DFT results

| Formula | Symmetry | System | Functional | Remark | Result |
|---|---|---|---|---|---|
| TaVNbWO8 | Imm2 | - | DFT (PBEsol) | - | energy of formation -2.4 eV per atom |
| Al5PAs3Sb | R3m | - | DFT (PBEsol) | - | calculated smallest direct gap 0.686 eV |
| orthorhombic perovskite rubidium niobate | - | neutral O vacancy (VO) (next to 1 Nb), 30-atom supercell | DFT (PBEsol) | - | largest shift of a host atom 0.384 Å |
| AlGaLi2Ge2 | R3m | neutral Al on the Ga site (AlGa), 24-atom host supercell, chemical potentials taken from the elemental phases | DFT (PBE) | - | defect formation energy -0.1 eV |
| Ge2BiSbTe5 | Cm | (010) surface, 6.1 Å film | PET-OMat-S (machine-learned potential) | - | surface energy 0.1 J/m² |
| VTiSi4 | P21/m | Mo-on-vanadium substitution (Mo(V)), substituted fraction x = 1/4 | r2SCAN meta-GGA | - | density of states within about 0.4 eV of the Fermi level 0.442 states/eV per atom |
| Sc2GaBAl4N8 | I-4m2 | - | DFT-LDA | doubtful: it includes the strain energy of another functional's geometry | energy of formation -1.4 eV per atom |
| ZnMg3O4 | Pm-3m | - | DFT-LDA | - | energy of mixing from MgO and ZnO in the Fm-3m structure -8.983 meV/atom |